Calculated properties

Q: What does HSE06 give for As on O's site in monoclinic HfO2 in P21/c (on the O site with 3 Hf neighbours at a mean 2.08 Å, net spin 1 μB at charge +2 and 0 μB at charge +1, in a metastable form at charge +1) (remark: it has rearranged away from the named sites; one charge is never the lowest (negative U); such values missed their lab check)?
A: The emission width at 0 K (electron capture at charge +2) is 0.50 eV.